First-principles data

Q: What does HSE06 hybrid DFT give for F on S's site in chalcopyrite AgAlS2 in I-42d?
A: The (1+/1-) defect level above the top of the valence band is 2.36 eV and the (1+/1-) defect level below the bottom of the conduction band is 0.79 eV.

Task: estimate the r2SCAN with HSE06 band edges result for Pb_i in PbUO4 in Pbcm, #57 (remark: further charges may be stable).
Answer: (4+/2+) defect level above the top of the valence band 0.72 eV and (4+/2+) defect level below the bottom of the conduction band 2.42 eV

Q: What does r2SCAN+rVV10 with HSE06 band edges give for Ga_i in InGa2Sb3 in Cc, #9 (growth conditions most conducive to defect formation) (remark: further charges may be stable)?
A: The formation energy (EF = Eg/2) is 1.62 eV.

Task: estimate the r2SCAN+U result for the (0001) surface of Na14Mn2O9 in P-3 (ending in 3 Na over 3 O).
Answer: energy of the lowest unoccupied surface state below the CBM 0.18 eV and direction-averaged surface stress (tensile positive) 1.3 N/m